DFT results

Task: estimate the BEEF-vdW on rev-vdW-DF2 geometries result for an ordered monolayer of the alkyne C20H38 (R-C≡CH → RCC* + ½ H2, R = octadecyl) on (110) face of bare molybdenum (3.58 molecules per nm², 1 per cell) (remark: not checked against measurements).
Answer: ΔE_rxn per molecule (vs uncoated surface + gas, negative if favourable) -4.20 eV and work function of the bare surface 4.79 eV

Q: What does ωB97M-V//ωB97X-D3(BJ) give for dissociative electron ionisation of an isolated GeCl2Br molecule into GeClBr⁺, atomic chlorine and 2 outgoing electrons (remark: not checked against measurements)?
A: The thermodynamic energy threshold E_thr at 0 K is 11.81 eV.

Q: What does rev-vdW-DF2 give for Al_In point defect in suspended monolayer InSe (remark: a lower bound, as the guest's own compounds aren't counted; not checked against measurements)?
A: The E_f (q = 0, In-rich, μ_Al = μ(fcc Al)) is -0.56 eV and the E_f (q = 0, Se-rich, μ_Al = μ(fcc Al)) is -1.45 eV.

Q: What does DD-r2SCAN give for carbon on the silicon site next to oxygen on the nitrogen site in beta-trisilicon tetranitride (in its lowest form at each charge) (remark: not checked against measurements)?
A: The lowest diagonal component of the elastic dipole tensor in its principal axes, for charge state -1 and a Fermi level at the valence band edge (positive if it swells the crystal) is -12.7 eV, the elastic dipole tensor, middle principal component, q = -1, E_F at VBM, positive if the defect expands the lattice is -7.7 eV and the highest elastic dipole principal value for the defect with charge -1, Fermi level at the top of the valence band (expansion positive) is 2.9 eV.

Q: What does G0W0 from r2SCAN + r2SCAN+rVV10 relaxation energies give for gadolinium on the molybdenum site in molybdenite (moly disulfide) (P6_3/mmc) (remark: not converged with the cell's size; the carriers may be the host's own; not checked against measurements; 4f levels left out)?
A: The transition level ε(-/2-) measured from the VBM is 0.84 eV.

Task: estimate the harmonic transition-state theory on RPBE//rev-vdW-DF2 result for the surface reaction SiHN(CH3)2_ads → SiN(CH3)2_ads + H_ads on C54-type TiSi2(131) terminated by both Si and Ti atoms (axis convention a < b < c).
Answer: log10 of the rate constant of the forward reaction in s⁻¹ at 200 °C 8.5, log10 of the rate constant of the forward reaction in s⁻¹ at 300 °C 9.4, log10 of the rate constant of the forward reaction in s⁻¹ at 400 °C 10.1 and log10 of the reverse rate constant in s⁻¹ at 300 °C, per site at unit coverages 9.2

Task: estimate the RPBE ΔSCF on r2SCAN+rVV10 geometries result for an O atom (bonded to C, and to Ru of the surface; one of 4 alike) of intact adsorbed Cr(CO)6 on bare RuAl(110) (coverage 1.00 per nm²) (remark: its lab check passed, but had no case like this; at best metastable, as a reacted form is lower).
Answer: BE(O 1s) relative to the Fermi edge with single-line experimental calibration 530.89 eV

Task: estimate the HSE result for N on O's site next to interstitial H in monoclinic ZrO2 (P21/c) (charge -1, spin 1/2, on the O site with 3 Zr at a mean 2.09 Å, about C1 symmetry, nucleus: O with 4 Zr at 2.14 to 2.28 Å, 2.21 Å from the atom with the most spin) (remark: this charge is never the stable one).
Answer: ¹⁷O principal hyperfine coupling constant (smallest in magnitude) 5.88 MHz, intermediate-magnitude principal value of the ¹⁷O hyperfine tensor 8.31 MHz, largest-magnitude principal value of the ¹⁷O hyperfine tensor -9.20 MHz and core contribution to the ¹⁷O Fermi contact term 2.27 MHz

Task: estimate the r²SCAN result for a stack of orthorhombic Hf0.5Zr0.5O2 between TiN(111) electrodes with 5.6 more O per nm² (remark: one small model of the interface).
Answer: interfacial electron transfer into the electrode per unit area (Bader charge analysis) -9.83 per nm²

Task: estimate the PBEsol on rescaled r2SCAN geometries result for the substitutional Ag-Cl pair (both on Cu sites) in cubic copper (Fm-3m) (108-site supercell, 2.82 Å apart, on lattice sites 2.53 Å apart, sharing no host neighbours) (remark: the same calculation in r2SCAN missed its lab check on indium's pairs in Cu and Ag).
Answer: pair binding energy (positive when binding is favorable) 0.082 eV

Q: What does ωB97X-D3(BJ) give for the gas-phase abstraction Pt(MeCp)(CH3)3 + NH2 → Pt(cyclo[C(CH2)CHCHCHCH])(CH3)3 + NH3?
A: The entropy of the doublet transition state relative to the separated reactants at 298 K and 1 bar is -140.1 J/(mol K) and the ZPE correction to the doublet barrier height measured from the isolated reactants is -2.7 kJ mol⁻¹.

Task: estimate the r2SCAN ΔSCF result for an In atom (neighbours O at 2.08, 2.14, 2.18, 2.19 and 2.27 Å; H at 1.90 Å; nearest metal Ga at 2.98 Å; 1.9 Å from the defect) at an O vacancy holding two H (charge 0; as two H on metals; the missing O was bonded to 3 In and 1 Zn; nearest metals In at 1.8 Å, Zn at 2.0 Å, In at 2.2 Å, In at 2.6 Å and Ga at 3.5 Å) in glassy InGaZnO4 (remark: not checked against measurements; a learned potential made the glass; includes a lasting rearrangement of the glass).
Answer: In 3d core-level binding energy shift relative to the In average in the defect-free film -0.14 eV

Q: What does transition-state theory on HSE06-D3(BJ)//r2SCAN+rVV10 give for the reaction SnH4(g) → SnH3* + H* (dissociative adsorption; SnH3 goes to the Si adatom and H to the Si rest atom) at an adatom and the nearest rest atom (bare Si and bare Si) on clean Si(111)-2×2 with adatoms (1.54 nm² cell) (remark: r2SCAN+rVV10 missed its lab check on barriers; a barrierless path may exist; a lower path may exist)?
A: The log10 of the number of barrier crossings per second per free site from the gas at 1 Torr, 400 °C is 4.5, the log10 of the number of barrier crossings per second per free site from the gas at 1 Torr, 600 °C is 4.0, the log10 of the number of barrier crossings per second per free site from the gas at 1 Torr, 800 °C is 3.8, the log10 of the number of barrier crossings per second per free site from the gas at 1 Torr, 1000 °C is 3.7, the log10[k(400 °C)/s⁻¹], starting from the adsorbed state is 10.8 and the log10[k(600 °C)/s⁻¹], starting from the adsorbed state is 10.9.

Q: What does ωB97M-V//ωB97X-D3(BJ) give for gaseous Nb(SH)3 (name: tris(sulfanyl)niobium) (remark: not checked against measurements; the neutral has a lower form)?
A: The vertical ionization energy is 7.87 eV, the adiabatic ionization potential is 7.45 eV, the EA (vertical) is 1.31 eV and the AEA (anion rearranges) is 3.12 eV.

Q: What does HSE give for m-ZrO2 (space group P21/c) with substitutional Ta at 3.12% of cation sites and N at 1.56% of anion sites (stress-free, one quasi-random Zr31TaO63N cell)?
A: The tr(ε^S)/3 (static, relative) is 19.6, the lowest eigenvalue of the clamped static dielectric tensor is 16.3, the ε_2^S (static, ε_1^S ≤ ε_2^S ≤ ε_3^S, principal values) is 20.5 and the largest eigenvalue of the static dielectric tensor at fixed strain is 21.8.

Task: estimate the HSE06 on r2SCAN geometries result for an O atom (neighbours Ga at 1.85 Å (which has 4 O), Zn at 1.93 Å (4 O), Zn at 1.95 Å (3 O); 3.22 Å from the defect) at an O vacancy (charge +1; the missing O was bonded to 4 Zn; nearest metals Zn at 1.8 Å, Zn at 1.9 Å, Zn at 2.0 Å, Zn at 2.3 Å and Ga at 3.5 Å) in amorphous In-Ga-Zn oxide (In:Ga:Zn = 1:1:4) (remark: a learned potential made the glass; this form is never the stable one in HSE06).
Answer: s-orbital spin population in the atom's PAW sphere 0.002 electrons and p-projected spin density integrated over the atomic PAW sphere 0.048 electrons